gaseous In(NEtMe)3, name: tris(ethylmethylamido)indium | binary-encounter-Bethe (BEB) theory on G0W0 levels//ωB97X-D3(BJ) (remark: not checked against measurements) | total electron-impact ionization cross section at 50 eV 37.8 Å² | total electron-impact ionization cross section at 70 eV 39.9 Å² | total electron-impact ionization cross section at 100 eV 38.8 Å² | total electron-impact ionization cross section at 200 eV 30.9 Å² | total electron-impact ionization cross section at 500 eV 18.2 Å² | total electron-impact ionization cross section at 1000 eV 11.1 Å²
gaseous Mo(CO)4(PMe3), name: tetracarbonyl(trimethylphosphine)molybdenum | binary-encounter-Bethe (BEB) theory on G0W0 levels//ωB97X-D3(BJ) (remark: not checked against measurements) | total electron-impact ionization cross section at 50 eV 30.3 Å² | total electron-impact ionization cross section at 70 eV 32.3 Å² | total electron-impact ionization cross section at 100 eV 31.7 Å² | total electron-impact ionization cross section at 200 eV 25.6 Å² | total electron-impact ionization cross section at 500 eV 15.3 Å² | total electron-impact ionization cross section at 1000 eV 9.31 Å²
gaseous GaMe(NiPr2), name: (diisopropylamido)(methyl)gallium | binary-encounter-Bethe (BEB) theory on G0W0 levels//ωB97X-D3(BJ) (remark: not checked against measurements) | total electron-impact ionization cross section at 50 eV 25.8 Å² | total electron-impact ionization cross section at 70 eV 27.1 Å² | total electron-impact ionization cross section at 100 eV 26.2 Å² | total electron-impact ionization cross section at 200 eV 20.8 Å² | total electron-impact ionization cross section at 500 eV 12.4 Å² | total electron-impact ionization cross section at 1000 eV 7.58 Å²
gaseous Mo(acac)2, name: bis(acetylacetonato)molybdenum | binary-encounter-Bethe (BEB) theory on G0W0 levels//ωB97X-D3(BJ) (remark: not checked against measurements) | total electron-impact ionization cross section at 50 eV 36.8 Å² | total electron-impact ionization cross section at 70 eV 39.1 Å² | total electron-impact ionization cross section at 100 eV 38.4 Å² | total electron-impact ionization cross section at 200 eV 31.0 Å² | total electron-impact ionization cross section at 500 eV 18.4 Å² | total electron-impact ionization cross section at 1000 eV 11.2 Å²